formula	case	theory	remark	(0/-1) charge transition level above the VBM of 4H-SiC [eV]
V_Si near the SiO$_2$/4H-SiC(11$\bar{2}$0) interface	at a depth of 2.3 Å in the 4H-SiC from interface 1, site bound to 4 C	HISS	one site in one model; the defect moves or rebonds away from this site; a broken-symmetry spin state; the same calculation in HSE06 missed its lab check	2.89